First-principles data

When Ir(CH2CHCH2)(CO)3(a) → Ir(CH2CHCH)(CO)3(a) + H(a) on the Ir(100) facet is calculated with rev-vdW-DF2 (remark: it probably has a faster way to split), the C-H bond length in the transition state (breaking bond) is 1.45 Å, the abs(ν_imag) at the TS, rigid slab is 666 cm⁻¹, the q_Bader(ads) at the TS is -0.46 e and the ZPE difference between transition state and initial state is -0.20 eV.

When the reaction (CH3)2NNH2* → CH3N(CH2)NH2* + H* on Rh(111) precovered with 9.9 CO per nm² (1.01 nm² cell) is calculated with rev-vdW-DF2 (remark: the layer rearranges into a higher form than its reference, and a lower one may exist), the C-H bond length in the transition state (breaking bond) is 1.72 Å, the abs(ν_imag) at the TS, rigid slab is 798 cm⁻¹, the q_Bader(ads) at the TS is 0.68 e and the ZPE difference between transition state and initial state is -0.23 eV.

We ran rev-vdW-DF2 on HCHO* → HCO* + H* on Mo(110) precovered with 1.8 CH2CHCHCH2/nm² (surface cell area 1.12 nm²) (remark: the layer has a lower arrangement that the search missed) and found that its C-H bond length in the transition state (breaking bond) is 1.64 Å, its abs(ν_imag) at the TS, rigid slab is 918 cm⁻¹, its q_Bader(ads) at the TS is -1.20 e and its ZPE difference between transition state and initial state is -0.13 eV.